At the r²SCAN level, FeB-type YPt shows a coefficient of thermal expansion (CTE) in the a direction at room temperature of 9.7 ppm/°C, an αb (300 K) of 3.6 ppm/°C and a coefficient of thermal expansion (CTE) in the c direction at room temperature of 16.6 ppm/°C.
At the r2SCAN+SOC level, free carriers (electrons) in AgGaGeSe4 (space group I-4) shows a maximum power factor divided by relaxation time at room temperature with a Seebeck coefficient magnitude of at least 100 μV/K of 2.0 ×10¹⁰ W/(m K² s) and a maximum power factor divided by relaxation time at 600 K with a Seebeck coefficient magnitude of at least 100 μV/K of 21 ×10¹⁰ W/(m K² s).
At the r2SCAN+rVV10 level, NSe2 (space group P1) shows a maximum phonon frequency of 2392 1/cm.
At the r2SCAN+rVV10 level, 2H-niobium diselenide (space group P63/mmc) shows an αV/3 at 1000 K of 7.0 ppm/°C and an αV/3 at 1300 K of 6.3 ppm/°C.